DFT results

AgSn2Te4 (space group R-3m) | r2SCAN+rVV10 | calculated layer band gap: 0.00 eV
Sb3AsSe6 (space group P2_1/m), (10-1) facet, terminated by Se over Sb, Se and Sb, from the bulk band edges | DFT-HSE06 | electron affinity: 4.8 eV